First-principles data

Within DFT-r2SCAN, hexagonal LuCuO2 (P63/mmc, hexagonal) is found to have a heat of formation of -2.58 eV atom⁻¹.
SnBiO2I (I4mm) was studied in TM (remark: doubtful: it includes the strain energy of another functional's geometry), where its heat of formation equals -1.28 eV atom⁻¹.
Within DFT-r2SCAN, ZrNbRuN3 (P6322) is found to have a heat of formation of -0.78 eV atom⁻¹.
Within DFT-HSE06, Tl2AsBi (I-42d) (remark: doubtful: it includes the strain energy of another functional's geometry) is found to have a heat of formation of 0.12 eV atom⁻¹.
Within SCAN, orthorhombic Ba4SSe3 (Cmmm, orthorhombic) (remark: doubtful: it includes the strain energy of another functional's geometry) is found to have a heat of formation of -2.37 eV atom⁻¹.
monoclinic Ag3ScIn2Se6 (C2/m, monoclinic) was studied in r2SCAN+SOC, where its heat of formation equals -0.68 eV atom⁻¹.
Within LAK, orthorhombic CsKAgSb (Ama2, orthorhombic) is found to have a heat of formation of -0.48 eV atom⁻¹.
tetragonal Ca2SeF2 (I4/mmm, tetragonal) was studied in r2SCAN+SOC, where its heat of formation equals -3.41 eV atom⁻¹.
Sr4Br3Cl5 (Pm) was studied in DFT-PBEsol, where its heat of formation equals -2.45 eV atom⁻¹.
rhombohedral YZnSbO (R-3m, rhombohedral) was studied in rMS-RPBEl, where its heat of formation equals -1.56 eV atom⁻¹.
ZrVC2 (P63/mmc) was studied in rSCAN (remark: doubtful: it includes the strain energy of another functional's geometry), where its heat of formation equals -0.69 eV atom⁻¹.
Within DFT-PBEsol, monoclinic VTaO5 (C2/c, monoclinic) is found to have a heat of formation of -2.63 eV atom⁻¹.
NbAgRu (P63/mmc) was studied in DFT-HSE06, where its heat of formation equals 0.44 eV atom⁻¹.
Within DFT-r2SCAN, monoclinic Au2Sc2SeS3 (Cm, monoclinic) is found to have a heat of formation of -1.23 eV atom⁻¹.
Within DFT-r2SCAN, tetragonal InSb2O4Br (P4/mmm, tetragonal) is found to have a heat of formation of -1.51 eV atom⁻¹.
Within MS2, orthorhombic CaZn2GaAl (Imm2, orthorhombic) (remark: doubtful: it includes the strain energy of another functional's geometry) is found to have a heat of formation of -0.31 eV atom⁻¹.
Within TM, SrLaSbS (R3m) is found to have a heat of formation of -1.68 eV atom⁻¹.
rhombohedral Ir3Pt (R-3m, rhombohedral) was studied in MACE-MPA-0 (machine-learned potential), where its heat of formation equals 0.02 eV atom⁻¹.
SrSiAs2 (I-42d) was studied in AM05 (remark: doubtful: it includes the strain energy of another functional's geometry), where its heat of formation equals -0.66 eV atom⁻¹.
triclinic WCu (P-1, triclinic) was studied in DFT-PBEsol, where its heat of formation equals 0.38 eV atom⁻¹.
Within DFT (LDA), In5N2AsSb2 (R3m) (remark: doubtful: it includes the strain energy of another functional's geometry) is found to have a heat of formation of 0.16 eV atom⁻¹.
Within DFT-PBEsol, monoclinic Ag3SnF7 (Cm, monoclinic) is found to have a heat of formation of -1.60 eV atom⁻¹.
Within DFT-HSE06, monoclinic yttrium orthovanadate (P2/c, monoclinic) is found to have a heat of formation of -3.11 eV atom⁻¹.
Within PET-OMat-S (machine-learned potential), tetragonal MnAl2 (P4/mmm, tetragonal) is found to have a heat of formation of -0.22 eV atom⁻¹.
Within DFT-HSE06, monoclinic Pb2Si3 (C2/m, monoclinic) (remark: doubtful: it includes the strain energy of another functional's geometry) is found to have a heat of formation of 0.33 eV atom⁻¹.
hexagonal gallium(III) phosphide (P-6m2, hexagonal) was studied in RPA@r2SCAN, where its heat of formation equals 0.14 eV atom⁻¹. Measurements on GaP (zincblende, F-43m) find a formation enthalpy of -102.5 kJ/mol (300 K).
monoclinic Ca2LaNbO6 (C2/m, monoclinic) was studied in DFT-PBEsol, where its heat of formation equals -3.07 eV atom⁻¹.
Within DFT-r2SCAN, tetragonal CuHg2AlTe4 (I-42m, tetragonal) is found to have a heat of formation of -0.30 eV atom⁻¹.
tetragonal TaNi5Al4 (P4/mmm, tetragonal) was studied in MS0, where its heat of formation equals -0.60 eV atom⁻¹.
tetragonal CsInS2 (I-4m2, tetragonal) was studied in DFT (LDA), where its heat of formation equals -1.05 eV atom⁻¹.
orthorhombic Au2AgBi3In2 (C222, orthorhombic) was studied in SevenNet-l3i5 (machine-learned potential) (remark: doubtful: it relaxed to a cell whose proportions differ from the given one's by over 8%), where its heat of formation equals 0.04 eV atom⁻¹.
Within MACE-MPA-0 (machine-learned potential), monoclinic SnZrS3Se (Cm, monoclinic) (remark: doubtful: it includes the strain energy of another functional's geometry) is found to have a heat of formation of -0.89 eV atom⁻¹.